Computed values

DD-PBE0 on HSE06 geometries run on wurtzite GaN, N interstitial, charge +1, spin 1, about Cs symmetry, nucleus: Ga with 4 N at 1.92 to 1.95 Å, 4.58 Å from the atom with the most spin, mean of 2 alike finished: e²qQ/h for ⁶⁹Ga = -6.80 MHz, spin-up minus spin-down electron count in the atom's Voronoi cell = 0.003 electrons